Calculated properties

Crystal & Symmetry & System & Theory & Remark & Result \\
\hline
a free-standing (111) film of 6 cation layers cut from polar orthorhombic (Pca21) Hf0.5Zr0.5O2 & - & polar axis c, Hf and Zr in alternate planes, with 1 × (OH⁻ added on the positive face and H⁺ added on the negative face) per 45 Å² cell & one-shot HSE06 on r²SCAN+rVV10 orbitals and geometries & not checked against measurements & surface formation energy (mean of both faces, relative to the crystal and free H2O at 0 K) 0.95 J m-2; ΔE vs. bulk m-phase (P21/c) and free H$_2$O at 0 K 289.7 meV per cation; total energy of the corresponding bulk phase relative to the bulk m-phase (P21/c) 66.1 meV per cation; E$_{ads}$ per charge pair put on the faces of the bare film by taking up H$_2$O (negative if favourable) -2.123 eV \\
splitting of surface-bound C$_2$H$_6$ into 2 surface-bound CH$_3$ fragments on aluminum-terminated RuAl(100) & - & - & r²SCAN+rVV10//rev-vdW-DF2 & the same calculation in rev-vdW-DF2 missed its lab check & E$_a$ from the adsorbed reactant 2.54 eV; TS energy vs. gas-phase reactant 2.32 eV \\
amorphous Ta2O5 between TiN(001) electrodes with 5.2 more O per nm² & - & Ta atom (bonded to 5 O at 1.83 to 2.18 Å; 3.3 Å into the amorphous Ta2O5 from the electrode's outer plane) in a stack & PBEsol ΔSCF on r²SCAN geometries & atoms' shifts narrowly missed their lab check; one small model of the interface; a final state screened by an electron from the metal, up to 1 eV under the poorly screened one; the oxide's binding energies are probably too high & Ta 4f XPS binding energy difference (solid vs. Fermi level minus gas-phase TaF$_5$ vs. vacuum level) -10.04 eV \\
YRh2B2C & I4/mmm & r2SCAN structure & r²SCAN with spin–orbit coupling & - & (ρ₀λ)_a, constant mean free path 13.2 ×10⁻¹⁶ Ω m²; ρλ along the c axis at constant λ 15.8 ×10⁻¹⁶ Ω m²; ratio λ/⟨σ⟩ of mean free path to direction-averaged conductivity (constant λ) 14.0 ×10⁻¹⁶ Ω m² \\
bare Ru(0001) & - & reaction Hf(NMe2)4 → C8H23HfN4* + H* (by C-H scission; Hf(NMe2)4 = tetrakis(dimethylamido)hafnium) at a full inhibitor layer of N,N-dimethylaniline (bound by PhNMe2 → C8H10N* + ½ H2; 1.9 per nm²), 1.57 nm² cell, gas at 10 Pa & transition-state theory on optB88-vdW//r²SCAN+rVV10 & not checked against measurements; the inhibitors move aside, over an unknown barrier; with estimated vibrations & E$_a$(from adsorbed state, 250 °C) in the Arrhenius rate law 1.44 eV; log10 of the forward rate constant from the adsorbed state (s⁻¹) at 250 °C -5.3; lg(k$_{rev}$/s⁻¹), T = 250 °C 8.2; log10 of the reactive sticking coefficient at 250 °C -15.3 \\
elementary step Co(CO)(NO)* → Co(NO)* + CO* on the Co/Si termination of CoSi(100) in the presence of 15.4 preadsorbed Si atoms/nm² & - & A = 1.17 nm² & RPBE//rev-vdW-DF2 & the surface itself rearranges; the layer rearranges into a higher form than its reference, and a lower one may exist & E$_a$ from the adsorbed reactant 0.74 eV \\
intermediate in the gas-phase ligand metathesis MoOCl$_4$ + AlH(CH$_3$)$_2$ → MoH(O)Cl$_3$ + Al(CH$_3$)$_2$Cl & - & spin singlet, original and newly formed bonds coexisting & PW6B95-D3(BJ)//ωB97X-D3(BJ) (ωB97X-V for some structures) & not checked against measurements & enthalpy relative to the separated reactants at 298 K -111.5 kJ mol⁻¹ \\
non-crystalline Al$_2$SiO$_5$ & - & reaction Si-O + NH3 → Si-NH2 + H-O of one molecule with one Si-O bond, typical-bond average, N = 3 & rev-vdW-DF2 on r²SCAN+rVV10 geometries & barely checked against measurements; a learned potential made the glass; probably about 0.2 eV too low, to judge by coupled cluster on molecules; the search is unsure in glasses with a metal; at some sites the attacked bond doesn't fully break; at some sites a higher saddle may lie on the way & transition state energy E$_{TS}$ (referenced to the free gas and pristine glass) 2.22 eV \\
H-MoSTe/WSe$_2$ heterobilayer with AbA CaC stacking (top layer Te-Mo-S from the bottom up) & - & site order bottom to top, uppercase = anion, coherently strained layers & HSE06 on r²SCAN+rVV10 geometries & not checked against measurements & absolute Γ-point VBM position (referenced to the vacuum above) -6.368 eV; layer-resolved VBM weight (layer 1, numbered bottom to top) 2 %; layer-resolved VBM weight (layer 2, numbered bottom to top) 98 %; CBM energy at the K point referenced to the top-surface vacuum level -5.091 eV; contribution of layer 1 from the bottom to the conduction band minimum 100 %; contribution of layer 2 from the bottom to the conduction band minimum 0.00 % \\
loss of one H atom from adsorbed CH$_3$C(CH$_2$)N to the Mo(110) surface, leaving CH$_3$C(CH)N* and H* & - & - & optB88-vdW//rev-vdW-DF2 & not checked against measurements & reaction energy E$_{rxn}$, non-interacting separate adsorbates -0.41 eV \\
4H-silicon carbide & - & H-B pair (H$_{\mathrm{i}}$–B$_{\mathrm{Si}}$), 4H polytype, charge 0, on the Si site with 4 C at 1.89 to 1.90 Å, atom: C with 1 H at 1.09 Å and 3 Si at 1.86 Å, 1.1 Å from the defect & r2SCAN meta-GGA & - & C Bader charge q (ground state) -2.03 e; defect-induced change in the Bader charge on carbon 0.70 e \\
reaction PF* → F* + P* on Mo/N-terminated β-Mo2N(001) & - & - & harmonic transition-state theory on RPBE//rev-vdW-DF2 & the saddle is mainly another motion than the bond's breaking & log10(k$_f$/s⁻¹) at 200 °C 7.8; log10(k$_f$/s⁻¹) at 300 °C 8.6; log10(k$_f$/s⁻¹) at 400 °C 9.2; log10 of the site-normalized backward rate constant in s⁻¹ at unit coverages, 300 °C -1.3 \\
gas-phase oxidative addition Pt(CH3)2(cod) + H2O → PtH(CH3)2(cod)(OH) & - & cod: 1,5-cyclooctadiene & transition-state theory with Eckart tunneling on r²SCAN-D4//ωB97X-D3(BJ) & the same calculation in ωB97M-V missed its lab check on rates; may be far slower at low pressure & log10 k$_{HPL}$ at 100 °C (k in cm³/molecule/s) -37.9; log10 k$_{HPL}$ at 200 °C (k in cm³/molecule/s) -32.7; log10 k$_{HPL}$ at 300 °C (k in cm³/molecule/s) -29.3; log10 k$_{HPL}$ at 400 °C (k in cm³/molecule/s) -26.9 \\
O vacancy with added 2 H near the interface of amorphous Al2O3 on β-Ga2O3(-201) & - & 1.1 Å into the β-Ga2O3 from interface 1 & r2SCAN meta-GGA & one site in one model; not checked against measurements & total detachment energy of 2 H to free atoms at unchanged charge state +2 6.11 eV; binding energy (positive if bound) relative to 2 free H atoms (Fermi level at the CBM of β-Ga2O3) 2.94 eV \\
Br/Si(100)-(2×1) with Br-Si-Si-Br dimers & - & etch step (*Si)2(*SiBr)SiBr + HF(g) → (*Si)2(*SiBr)SiF + HBr(g) (HF replacing Br), in-plane cell area of 1.18 nm² & r²SCAN+rVV10 & its k-points omit Γ, so the gap may be too wide & highest occupied orbital energy of the initial slab on the absolute vacuum scale -5.95 eV; pre-reaction lowest unoccupied energy level of the slab with respect to vacuum -4.47 eV; top of the slab's occupied states relative to vacuum at the end of the step, with any evolved gas removed -6.03 eV \\
bare α-Al2O3(0001) & - & surface Al atom (bonded to 3 O, and to P of the adsorbate; 0.3 Å above the adsorbate-free surface's top heavy atom) beside intact adsorbed PH3, coverage 0.73 per nm² & r²SCAN on r²SCAN+rVV10 geometries & - & ground-state QTAIM charge of Al 2.44 e; net Bader charge of the core-ionized aluminum atom, core-hole charge included 2.82 e \\
Cu$_3$SbSe$_4$ & No. 121 & r2SCAN-optimized geometry & GGA-PBEsol & - & Sharvin conductance per unit area through the (001) plane 0.153 ×10¹⁵ S/m²; Sharvin conductance per unit area through the (100) plane 0.196 ×10¹⁵ S/m²; Sharvin conductance per unit area through the (110) plane 0.196 ×10¹⁵ S/m²; Sharvin conductance per unit area through the (101) plane 0.186 ×10¹⁵ S/m²; Sharvin conductance per unit area through the (111) plane 0.191 ×10¹⁵ S/m² \\
orthorhombic perovskite PZO & No. 55 & substitutional Y on the Pb site (YPb), 4h Wyckoff site, 8 O neighbours, mean distance 2.73 Å & r²SCAN with HSE06 band edges & less sure for a partly filled d or f shell; the host's gap is unsure; the carriers probably lie mostly on the host's atoms; the carriers may be the host's own; this method missed its lab check & (+1/-1) thermodynamic transition level above the valence band edge 3.56 eV; (+1/-1) thermodynamic transition level below the conduction band edge 0.30 eV \\
amorphous indium zinc oxide (In:Zn = 5:1 in atomic ratio) with interstitial hydrogen & - & - & r2SCAN meta-GGA & a learned potential made the glass; not checked against measurements; the RPA puts such levels lower in energy & standard deviation of ε(+1/-1) across sites (hydride only for q = -1) 0.20 eV \\
hydrogenated a-SiC containing 42 atom % H (Si$_{40}$C$_{44}$H$_{60}$ supercell) & - & reaction Si-H + HCl → Si-Cl + H2 of one molecule with one Si-H bond, lowest-lying among such bonds considered & PBE0-D3(BJ) on r²SCAN+rVV10 geometries & barely checked against measurements; the glass is a bond-switching model; probably about 0.2 eV too low, to judge by coupled cluster on molecules & transition state energy E$_{TS}$ (referenced to the free gas and pristine glass) 0.70 eV \\
wurtzite gallium(III) nitride & No. 186 & vacancy-Si pair (VN–SiGa), spin magnetic moments of 1 and 0 μB in charge states +3 and +2, respectively, metastable in charge state +3 & r2SCAN meta-GGA & one charge is never the lowest (negative U); the pair isn't bound at some charges; one charge would lose its carrier to a band; such barriers missed their lab check, and real ones can be far lower & classical hole capture barrier at charge +2 from the configuration coordinate diagram 0.49 eV \\
the reaction Al(acac)Cl2* → AlCl2* + acac* on Al-terminated θ-CuAl2(001) & - & acac: acetylacetonate & harmonic transition-state theory on rev-vdW-DF2 & this method missed its lab check on barriers; the surface itself rearranges; DFT didn't follow the whole path & log10 of the site-normalized backward rate constant in s⁻¹ at unit coverages, 300 °C 7.0 \\
melt-quenched amorphous InGaZnO$_4$ (quench rate 270 K/ps) & - & O atom (bonded to 1 In, 1 Ga and 2 Zn; 3.26 Å from the defect) at an O vacancy (charge +2; the missing O was bonded to 1 In, 1 Ga and 1 Zn; nearest metals Zn at 1.7 Å, In at 2.1 Å, Ga at 2.9 Å, Zn at 3.2 Å and Zn at 3.5 Å) & LAK on r²SCAN geometries & such values missed their lab check; a learned potential made the glass; includes a lasting rearrangement of the glass & ¹⁷O quadrupolar coupling constant C_Q 3.80 MHz \\
C14 SrMg2 & P63/mmc & r2SCAN structure & r²SCAN + Boltzmann transport with a constant mean free path & this method missed its lab check & weak-field ordinary Hall coefficient at 295 K with the magnetic field along the a axis 10.5 ×10⁻¹⁰ m³/C; 295 K low-field ordinary Hall coefficient (B along c, electrons negative, holes positive) 2.53 ×10⁻¹⁰ m³/C; direction-averaged ordinary low-field Hall coefficient R$_H$ at 295 K (negative for electrons) 7.85 ×10⁻¹⁰ m³/C \\